First-principles data

compound & case & theory & remark & result \\
\hline
Si(111) with a full layer of H, one on each top Si atom & etch step (*Si)2Si(OH)2 + HF(g) → (*Si)SiF(OH)2 + *SiH (HF breaking the Si-Si back bond; once the site has reacted with 1 H2O), surface unit cell of 1.15 nm² & transition-state theory on ωB97M-V//r2SCAN+rVV10 & r2SCAN+rVV10 missed its lab check on barriers & log10 of the rate of crossing the barrier in s⁻¹ (from the gas at 1 Torr, per free site, 25 °C) -17.5; log10 of the rate of crossing the barrier in s⁻¹ (from the gas at 1 Torr, per free site, 250 °C) -9.0; log10 of the rate of crossing the barrier in s⁻¹ (from the gas at 1 Torr, per free site, 600 °C) -4.3; log10 of the rate constant of crossing the barrier in s⁻¹ (from the adsorbed state, 25 °C) -14.4; log10 of the rate constant of crossing the barrier in s⁻¹ (from the adsorbed state, 250 °C) -2.9; log10 of the rate constant of crossing the barrier in s⁻¹ (from the adsorbed state, 600 °C) 3.3 \\
amorphous-phase SiO$_{2}$, θ(F) = 4.1 nm⁻² & ligand transfer F* + SiHCl(CH3)2 → Cl* + SiHF(CH3)2, which hands Cl to a top Si atom (originally bonded to 3 O and 1 F), surface unit cell of 1.45 nm² & transition-state theory on rev-vdW-DF2//r2SCAN+rVV10 & r2SCAN+rVV10 missed its lab check on barriers; one patch of a glass that a learned potential made & log10 of the rate of crossing the barrier in s⁻¹ (from the gas at 1 Torr, per free site, 150 °C) -16.4; log10 of the rate of crossing the barrier in s⁻¹ (from the gas at 1 Torr, per free site, 250 °C) -13.2; log10 of the rate of crossing the barrier in s⁻¹ (from the gas at 1 Torr, per free site, 350 °C) -11.0; log10 of the rate constant of crossing the barrier in s⁻¹ (from the adsorbed state, 150 °C) -8.4; log10 of the rate constant of crossing the barrier in s⁻¹ (from the adsorbed state, 250 °C) -4.6; log10 of the rate constant of crossing the barrier in s⁻¹ (from the adsorbed state, 350 °C) -1.9 \\